Simulation summary

DFT-HSE06 gives hexagonal DyH2I4Nd [#187] (remark: 4f levels left out) a calculated minimum direct energy gap of 3.77 eV, a calculated band gap including spin-orbit coupling of 3.40 eV and a calculated min. direct gap (incl. SOC) of 3.65 eV.
r²SCAN+U gives triclinic Fe2Li6O7 [#2] a calculated minimum direct energy gap of 1.52 eV.
DFT-HSE06 predicts that NaCrF6 [P-1] has a calculated minimum direct energy gap of 2.83 eV.
DFT-HSE06 gives Mg2TaWO6 [R3] a calculated minimum direct energy gap of 2.41 eV.
DFT-HSE06 predicts that monoclinic I4LiNaTl2 [#10] has a calculated minimum direct energy gap of 3.42 eV, a calculated band gap including spin-orbit coupling of 2.50 eV and a calculated min. direct gap (incl. SOC) of 3.06 eV.
DFT-HSE06 gives monoclinic Bi2O7Y2 [#4] a calculated minimum direct energy gap of 2.39 eV, a calculated band gap including spin-orbit coupling of 2.40 eV and a calculated min. direct gap (incl. SOC) of 2.41 eV.
r²SCAN+rVV10 gives monoclinic MnMo2S2Se4 [#9] a calculated minimum direct energy gap of 0.56 eV.
DFT-HSE06 gives triclinic KLi3O4Ti [#2] a calculated minimum direct energy gap of 6.52 eV and a calculated band gap including spin-orbit coupling of 6.45 eV.
DFT-HSE06 gives C18H6Br2N2O2 [P21/c] a calculated minimum direct energy gap of 1.93 eV and a calculated band gap including spin-orbit coupling of 1.89 eV.
DFT-HSE06 gives trigonal Br3ClH2U2 [#156] a calculated minimum direct energy gap of 2.31 eV.
DFT-HSE06 gives tetragonal F8IrK3 [#139] a calculated minimum direct energy gap of 4.64 eV, a calculated band gap including spin-orbit coupling of 4.63 eV and a calculated min. direct gap (incl. SOC) of 4.63 eV.
DFT-HSE06 gives SrGa2UBr8 [P2/m] a calculated minimum direct energy gap of 2.14 eV.
DFT-HSE06 gives triclinic K2Ni2Se4U [#2] a calculated minimum direct energy gap of 1.73 eV.
DFT-HSE06 gives trigonal Cl6NaRb2Rh [#164] a calculated minimum direct energy gap of 3.46 eV and a calculated band gap including spin-orbit coupling of 3.38 eV.
DFT-HSE06 predicts that trigonal As2GeS6Tl2 [#147] has a calculated minimum direct energy gap of 1.47 eV, a calculated band gap including spin-orbit coupling of 1.30 eV and a calculated min. direct gap (incl. SOC) of 1.45 eV.
DFT-r2SCAN gives trigonal CaO6TeZr [#149] a calculated minimum direct energy gap of 3.64 eV and a calculated band gap including spin-orbit coupling of 3.45 eV.
DFT-HSE06 predicts that tetragonal calcium zirconium trioxide [#127] has a calculated minimum direct energy gap of 4.88 eV and a calculated band gap including spin-orbit coupling of 4.83 eV.
r²SCAN+U predicts that trigonal Cr2NiO8Rb [#147] has a calculated minimum direct energy gap of 0.74 eV.
DFT-HSE06 gives MnF4 [P42/mnm] a calculated minimum direct energy gap of 3.81 eV.
DFT-HSE06 gives orthorhombic PmS3Yb [#63] (remark: 4f levels left out) a calculated minimum direct energy gap of 1.77 eV.
DFT-HSE06 predicts that trigonal AsI6KV [#149] has a calculated minimum direct energy gap of 2.60 eV and a calculated band gap including spin-orbit coupling of 2.43 eV.
DFT-HSE06 predicts that vanthoffite MgNa6O16S4 has a calculated minimum direct energy gap of 7.45 eV and a calculated band gap including spin-orbit coupling of 7.42 eV.
DFT-HSE06 predicts that triclinic C16H20Mo6N6NiO22 [#2] has a calculated minimum direct energy gap of 3.38 eV.
DFT-HSE06 predicts that tetragonal Br2Ca2Cl5Rb3 [#139] has a calculated minimum direct energy gap of 5.92 eV, a calculated band gap including spin-orbit coupling of 5.76 eV and a calculated min. direct gap (incl. SOC) of 5.76 eV.